Calculated properties

| compound | space group | system | method | remark | surface energy [J m⁻²] |
|---|---|---|---|---|---|
| half-Heusler HfCoSb | F-43m | (210) surface, no spin | DFT-r2SCAN | may be polar | 2.1 |
| LiOSr | P4/nmm | (1 1 0) surface | DFT-r2SCAN | - | 0.5 |
| BiPtSe | P2₁3 | (2 1 1) surface | r²SCAN+rVV10 | - | 0.8 |
| C₁₄H₃F₄ | P-6 | (0001) surface | DFT-r2SCAN | - | 0.1 |
| PPtW | Pnma | (1 1 2) surface | DFT-PBEsol | - | 1.3 |
| YBiZrO4Cl2 | I4mm | (105) surface | r²SCAN+rVV10 | - | 0.9 |
| scheelite O₄SrW | I4₁/a | (0 0 1) surface | DFT-r2SCAN | - | 0.5 |
| As₄O₆S₆ | R-3m | (01-18) surface | r²SCAN+rVV10 | - | 0.2 |
| SrCuP3 | P212121 | (012) surface | DFT-r2SCAN | - | 0.6 |
| N₇Ti₄Zn₃ | R3 | (10-10) surface | DFT-r2SCAN | - | 1.5 |
| AgHg3 | P-6m2 | (10-11) surface | DFT-r2SCAN | perhaps lowered by a distortion | 0.3 |
| NaGa2As2 | R-3m | (01-15) surface | DFT-r2SCAN | - | 0.3 |